Nb2AsP in Cm was studied in LAK, where its density of states within about 0.4 eV of the Fermi level equals 0.215 states/eV per atom.
Within SCAN, Co8Ge5Si3 in R3, no. 146 is found to have a density of states within about 0.4 eV of the Fermi level of 0.437 states/eV per atom.
Ta7WC6Si2 in Cm (+1.6% uniaxial strain along [001], other dimensions held) was studied in DFT-PBEsol, where its density of states within about 0.4 eV of the Fermi level equals 0.390 states/eV per atom.
Ag4In7Sn in P-43m, no. 215 was studied in PW91, where its density of states within about 0.4 eV of the Fermi level equals 0.407 states/eV per atom.
Within DFT-PBEsol, MgPdTe4 in P21/c (+0.5% biaxial strain in the (010) plane) is found to have a density of states within about 0.4 eV of the Fermi level of 0.461 states/eV per atom, an energy relative to the unstrained cell of 0.307 meV/atom and a mean in-plane stress, positive in tension of 0.371 GPa.
Within DFT (LDA), SbB5N6 in P3m1, no. 156 is found to have a density of states within about 0.4 eV of the Fermi level of 0.147 states/eV per atom.
Hf3NbTi2N6 in C2/m, no. 12 was studied in optB88-vdW, where its density of states within about 0.4 eV of the Fermi level equals 0.439 states/eV per atom.
Within DFT (LDA), Ti5Nb2N7 in C2/m, no. 12 (ordered, space group C2/m, 38% unlike pairs) is found to have a density of states within about 0.4 eV of the Fermi level of 0.409 states/eV per atom and an energy relative to the C2/m order with 48% unlike pairs of 0.490 meV/atom.